Computed values

Q: What does r2SCAN meta-GGA give for tetragonal AuBa₂Pt₄Sn₃ (P4̄m2, No. 115)?
A: The Ba quadrupolar asymmetry parameter ηQ is 0.10, the Vzz(Au) is 8.62 ×10²¹ V/m² and the Au quadrupolar asymmetry parameter ηQ is 0.00.

Task: estimate the r²SCAN+rVV10 shifted to the HSE06 gap result for triclinic BiF₉Xe (P1̄, No. 2).
Answer: energy at which direct absorption first reaches 10 per micrometre 4.41 eV

Q: What does r2SCAN meta-GGA give for Ag3RuO3F3 (R3)?
A: The spin-wave stiffness constant D is 206 meV Å² and the exchange stiffness constant is 1.2 pJ/m.

Task: estimate the r2SCAN meta-GGA result for CrPt6Cu5 (Immm).
Answer: Cr quadrupolar asymmetry parameter ηQ 0.52, Cr quadrupolar coupling magnitude 0.748 MHz and highest pure quadrupole resonance frequency of chromium 0.391 MHz

Q: What does r2SCAN meta-GGA give for the 193Ir Mössbauer spectrum of hexagonal IrNi₅ (P6̄2m, No. 189)?
A: The Mössbauer quadrupole splitting of iridium is 0.04 mm/s.

Task: estimate the r2SCAN meta-GGA result for orthorhombic LaPtZn₂ (Cmcm, No. 63).
Answer: Vzz(Zn) -1.71 ×10²¹ V/m²

Task: estimate the r2SCAN meta-GGA result for Ni on AlGaN2(0001).
Answer: specific interface energy γi 1.41 J m-2

Q: What does r2SCAN meta-GGA give for orthorhombic B₅CaF₃O₇ (Cmc2₁, No. 36) (temperature: 300 K)?
A: The κL is 2.5 W/(m·K), the κL (isotopically pure) is 2.6 W/(m·K), the lattice thermal conductivity κL for 100 nm grains is 2.2 W/(m·K), the thermal diffusivity α (lattice only) is 1.1 mm²/s and the anharmonic phonon linewidth as a percentage of phonon frequency (weighted by heat capacity) is 2.0.

Task: estimate the r2SCAN meta-GGA result for tetragonal B₄Os₄Pr (P4₂/n, No. 86).
Answer: Vzz(Os) 17.6 ×10²¹ V/m², Os quadrupolar asymmetry parameter ηQ 0.71, Os quadrupolar coupling magnitude 365 MHz, highest pure quadrupole resonance frequency of osmium 197 MHz and B quadrupolar asymmetry parameter ηQ 0.46

Task: estimate the r2SCAN meta-GGA result for the 197Au Mössbauer spectrum of tetragonal AuIr₂Zr₂ (P4/mbm, No. 127).
Answer: Mössbauer quadrupole splitting of gold 2.98 mm/s, Vzz(Au) 28.1 ×10²¹ V/m² and Au quadrupolar asymmetry parameter ηQ 0.00

Q: What does r2SCAN meta-GGA give for tetragonal Au₂Nb₅ (I4/mmm, No. 139)?
A: The Vzz(Au) is -10.7 ×10²¹ V/m², the Au quadrupolar asymmetry parameter ηQ is 0.00, the Au quadrupolar coupling magnitude is 142 MHz and the highest pure quadrupole resonance frequency of gold is 71.0 MHz.

Q: What does r²SCAN+rVV10 give for CuHgInTe3 (Cm)?
A: The root-mean-square displacement of indium atoms along a at 298 K is 0.132 angstrom, the rms displacement u_rms of In along [010] at T = 298 K is 0.134 angstrom, the root mean square atomic displacement (In, ∥ c, 298 K) is 0.134 angstrom, the root-mean-square displacement of tellurium atoms along a at 298 K is 0.123 angstrom, the rms displacement u_rms of Te along [010] at T = 298 K is 0.129 angstrom and the root mean square atomic displacement (Te, ∥ c, 298 K) is 0.127 angstrom.

Q: What does HSE06 + spin-orbit coupling give for holes in rhombohedral Sb₂Se₃?
A: The Seebeck coefficient at 600 K and a carrier concentration of 1e+21 cm⁻³ is 75 μV K⁻¹.

Q: What does r²SCAN with HSE06 band edges give for a substitutional chromium impurity at the vanadium site in tetragonal scheelite BiO₄V (I4₁/a, No. 88) (remark: further charges may be stable)?
A: The charge-state transition level (+/-) referenced to the VBM is 1.96 eV and the charge-state transition level (+/-) under the CBM is 1.33 eV.

Q: What does r2SCAN meta-GGA give for monoclinic Au₂PdPtSr₈ (P2/m, No. 10)?
A: The Vzz(Au) is -3.26 ×10²¹ V/m², the Au quadrupolar asymmetry parameter ηQ is 0.50, the Au quadrupolar coupling magnitude is 43.1 MHz and the highest pure quadrupole resonance frequency of gold is 22.4 MHz.

Q: What does r²SCAN with HSE06 band edges give for a substitutional manganese impurity at the magnesium site in orthorhombic Br₄Li₂Mg (Cmmm, No. 65) (at the defect's most favorable μ limit)?
A: The defect formation energy ΔHD,q (q = +1, EF = EV) is -1.11 eV and the defect formation energy ΔHD,q (q = 0, EF = EV) is 0.01 eV.

Q: What does r2SCAN meta-GGA give for a film of Fe₅Si₃ on ZnO(0001)?
A: The specific interface energy γi is 1.35 J m-2.

Q: What does r2SCAN meta-GGA give for rhombohedral Li₂PPt (R3m, No. 160)?
A: The fraction of daylight transmitted by a 10-nm-thick film is 49 %.

Task: estimate the r2SCAN meta-GGA result for orthorhombic C₄Ti₃V (Cmmm, No. 65).
Answer: √⟨u²⟩ per Cartesian component for Ti at 0 K 0.036 angstrom, √⟨u²⟩ per Cartesian component for V at 0 K 0.039 angstrom and √⟨u²⟩ per Cartesian component for C at 0 K 0.050 angstrom

Q: What does r²SCAN + spin-orbit coupling give for hexagonal MnSc₂Si₃ (P6₃/mmc, No. 194)?
A: The manganese orbital moment m_orb for S ∥ c is 0.017 μ_B and the orbital moment of Mn for a-axis magnetisation is 0.018 μ_B.

Task: estimate the r²SCAN+rVV10 result for tetragonal Cl₄NRe (I4, No. 79).
Answer: √⟨u²⟩ per Cartesian component for Re at 0 K 0.035 angstrom, √⟨u²⟩ per Cartesian component for N at 0 K 0.063 angstrom and √⟨u²⟩ per Cartesian component for Cl at 0 K 0.062 angstrom

Q: What does HSE06 hybrid DFT give for tetragonal Cs₉GaO₄ (I4/mcm, No. 140)?
A: The calculated min. direct gap is 0.23 eV.

Q: What does HSE06 + spin-orbit coupling give for holes in monoclinic BiCuO₂ (C2/m, No. 12)?
A: The Seebeck coefficient at 900 K and a carrier concentration of 1e+18 cm⁻³ is 825 μV K⁻¹, the Seebeck coefficient at 900 K and a carrier concentration of 1e+19 cm⁻³ is 627 μV K⁻¹, the Seebeck coefficient at 900 K and a carrier concentration of 1e+20 cm⁻³ is 429 μV K⁻¹ and the Seebeck coefficient at 900 K and a carrier concentration of 1e+21 cm⁻³ is 231 μV K⁻¹.

Q: What does r²SCAN + spin-orbit coupling give for tetragonal GaMn₂Ni₅ (I4/mmm, No. 139)?
A: The manganese orbital moment m_orb for S ∥ c is 0.013 μ_B and the orbital moment of Mn for a-axis magnetisation is 0.015 μ_B.

Task: estimate the r2SCAN meta-GGA result for tetragonal AuCrTi₂ (P4/mmm, No. 123).
Answer: mean spins by Hirshfeld partitioning (Cr) 1.16 μB

Task: estimate the r2SCAN meta-GGA result for tetragonal Cu₄Ga₃La₂Pt (P4̄m2, No. 115).
Answer: La quadrupolar asymmetry parameter ηQ 0.00, Vzz(Pt) 13.4 ×10²¹ V/m² and Pt quadrupolar asymmetry parameter ηQ 0.00

Task: estimate the r2SCAN meta-GGA result for monoclinic IrMo₃Ta₆ (P2₁/m, No. 11).
Answer: Vzz(Ir) -10.0 ×10²¹ V/m², Ir quadrupolar asymmetry parameter ηQ 0.09, Ir quadrupolar coupling magnitude 198 MHz and highest pure quadrupole resonance frequency of iridium 99.1 MHz

Q: What does r²SCAN+rVV10 give for AuSO4 (P-1)?
A: The root-mean-square displacement of gold atoms along a at 298 K is 0.118 angstrom, the rms displacement u_rms of Au along [010] at T = 298 K is 0.133 angstrom, the root mean square atomic displacement (Au, ∥ c, 298 K) is 0.128 angstrom, the root-mean-square displacement of sulfur atoms along a at 298 K is 0.107 angstrom, the rms displacement u_rms of S along [010] at T = 298 K is 0.124 angstrom and the root mean square atomic displacement (S, ∥ c, 298 K) is 0.124 angstrom.

Task: estimate the r²SCAN + spin-orbit coupling result for Cr3RuRh4 (I4/mmm).
Answer: ruthenium orbital moment m_orb for S ∥ c 0.063 μ_B, rhodium orbital moment m_orb for S ∥ c 0.017 μ_B, orbital moment of Ru for a-axis magnetisation 0.060 μ_B and orbital moment of Rh for a-axis magnetisation 0.021 μ_B

Task: estimate the r²SCAN+rVV10 result for Sn5Te7 (P-3m1).
Answer: ħω of the lowest plasmon 15.48 eV and hyperbolic bandwidth 0.00 eV

Q: What does r2SCAN meta-GGA give for La6AuGa (I4/mmm)?
A: The Vzz(Au) is -6.09 ×10²¹ V/m², the Au quadrupolar asymmetry parameter ηQ is 0.00, the Au quadrupolar coupling magnitude is 80.6 MHz and the highest pure quadrupole resonance frequency of gold is 40.3 MHz.

Task: estimate the r2SCAN meta-GGA result for ZrRhPdPt (Pmmm).
Answer: Vzz(Pt) -11.5 ×10²¹ V/m² and Pt quadrupolar asymmetry parameter ηQ 0.24